amorphous SiO2 with 4.1 OH per nm², reaction O-H* + Ru(EtCp)(NC4H4) → O-Ru(NC4H4)* + EtCpH (Ru(EtCp)(NC4H4) = (ethylcyclopentadienyl)(pyrrolyl)ruthenium), 1.45 nm² cell, gas at 10 Pa | transition-state theory on HSE06-D3(BJ)//r2SCAN+rVV10 (remark: r2SCAN+rVV10 missed its lab check on sticking probabilities; a lower path may exist; one patch of a glass that a learned potential made; the adsorbed and transition states count from slightly different forms of the surface; the reference surface relaxed to a lower form; the slab has a lower form; with estimated vibrations) | log10 of the rate constant of the reaction from the adsorbed state in s⁻¹ (250 °C): -7.9
amorphous Al2O3 with 7.2×10¹⁴ OH/cm², reaction [C5H5N]* + Mo(CO)6 → [C5H5N]Mo(CO)5* + CO at a full inhibitor layer of pyridine (bound by pyridine → pyridine*; 0.9 per nm²), surface cell area 1.11 nm² | optB88-vdW//r2SCAN+rVV10 (remark: not checked against measurements; a product has no bond to the surface, and might desorb; one patch of a glass that a learned potential made; other bonds change too; the slab has a lower form) | reaction energy (from the separated reactants to the adsorbed products): 0.31 eV | reaction energy (from the separated reactants to the separated products): 0.69 eV
H loss from BH(PH3)⁺ to give B(PH3)⁺ in the gas phase | ωB97M-V//ωB97X-D3(BJ) (remark: not checked against measurements) | dissociation energy at 0 K: 3.59 eV
NiRhP in P4/nmm, tetragonal, r2SCAN lattice parameters and atomic positions | PBEsol + Boltzmann transport with a constant relaxation time (remark: the same calculation in r2SCAN missed its lab check on Hall coefficients for a constant mean free path; a component's sign depends on the scattering that is assumed) | ordinary weak-field Hall coefficient at 295 K (negative if electron-like) (field along a): -2.60 ×10⁻¹⁰ m³/C | ordinary weak-field Hall coefficient at 295 K (negative if electron-like) (field along c): 3.71 ×10⁻¹⁰ m³/C | ordinary weak-field Hall coefficient at 295 K (negative if electron-like) (averaged over directions): -0.496 ×10⁻¹⁰ m³/C
the gas-phase protolysis BBr3 + HI → BBr2I + HBr | CCSD(T)//ωB97X-D3(BJ) | reaction enthalpy at 298 K: 13.1 kJ/mol
one N atom replacing one O atom in amorphous In-Ga-Zn oxide (In:Ga:Zn atomic ratio 4:2:3), oxygen position formerly bound to gallium (1.85 Å) and indium (2.09, 2.14 Å), electron chemical potential at the CBM, atomic references ½N2 and ½O2 | HSE06 (relaxed in HSE06) (remark: a learned potential made the glass; not checked against measurements, and a related check on crystals missed; one site in one model) | formation energy (charge +1): 5.78 eV | formation energy (charge 0): 4.61 eV
4H-silicon carbide in P63mc, hexagonal, Si self-interstitial (Si(i)), 4H polytype, charge -1, spin 1/2, about C1 symmetry, nucleus: Si with 2 C at 1.84 to 1.87 Å and 4 Si at 2.04 to 2.55 Å, part of the defect, 2.04 Å from the atom with the most spin | DD-PBE0 on HSE06 geometries (remark: this charge is never the stable one; rough, as it's sensitive to the k-mesh; the isotropic part lacks core polarization) | isotropic ²⁹Si hyperfine coupling a: 2.62 MHz | axial ²⁹Si hyperfine coupling b (A∥ = a + 2b): -5.01 MHz
dissociative electron attachment to gas-phase InH2I yielding I⁻ and InH2 | ωB97M-V//ωB97X-D3(BJ) (remark: not checked against measurements) | thermochemical threshold energy at 0 K: 0.08 eV